First-principles data

[PBEsol on HSE06 geometries] 4H-silicon carbide (P6₃mc), Cl-for-C substitution next to a vanadium-for-Si substitution, 4H polytype, charge 0, spin 1, on the quasi-cubic site of C and the quasi-cubic site of Si, about Cs symmetry, nucleus: Cl with 2 Si at 2.23 to 2.24 Å and 1 V at 2.35 Å, part of the defect, 2.35 Å from the atom with the most spin (remark: the isotropic part lacks core polarization; in a test radical the isotropic part was over 25% off the all-electron value): ³⁵Cl isotropic hyperfine coupling constant = 0.09 MHz, A_aniso(³⁵Cl) (A∥ = A_iso + 2A_aniso) = -1.02 MHz
[r²SCAN on HSE06 geometries] m-zirconium dioxide, Cl-for-O substitution next to an Y-for-Zr substitution (Cl_O–Y_Zr), charge -1, spin 1/2, on the O site with 3 Zr at a mean 2.09 Å, about C1 symmetry, nucleus: Cl with 2 Zr at 2.44 to 2.46 Å, 3 O at 2.62 to 2.75 Å and 1 Y at 2.67 Å, part of the defect, 2.46 Å from the atom with the most spin (remark: the isotropic part lacks core polarization; in a test radical the isotropic part was over 25% off the all-electron value): ³⁵Cl isotropic hyperfine coupling constant = -1.54 MHz, A_aniso(³⁵Cl) (A∥ = A_iso + 2A_aniso) = -0.24 MHz